DFT results

At the r2SCAN+rVV10 level, the reaction Si-C + NH3 → Si-NH2 + H-C of one molecule with one Si-C bond in amorphous SiBCN with 8% H (modelled as Si28B24N54C8H10) (at one 1.77 Å bond picked for a low transition state and for a low product, with the attacked Si bonded to 2 N and 1 C, and the leaving C to 1 B and 2 Si at angles of 110° and 117° to the bond) (remark: this method missed its lab check on reaction energies; the glass is a bond-switching model; other bonds change too; this glass's gap and easiest reactions may be those of defects; the attacked bond doesn't fully break) shows a free energy change of the reaction at 25 °C with every gaseous species at 1 bar of -1.98 eV, a free energy change of the reaction at 400 °C with every gaseous species at 1 bar of -1.32 eV and a free energy change of the reaction at 900 °C with every gaseous species at 1 bar of -0.50 eV.

According to r2SCAN+rVV10, ZrCp(NMe2)3 adsorbed on Si(100)-(2×1), with one Cl on each dimer atom (adsorbed without dissociation, 0.85/nm²) (remark: the gap nearly closes, so it's sensitive to the cell and method) has an adsorbate charge state from Bader charge analysis (net charge, electron gain negative) of 0.06 e and a vacuum level shift ΔE$_{vac}$ due to adsorption of -0.16 eV.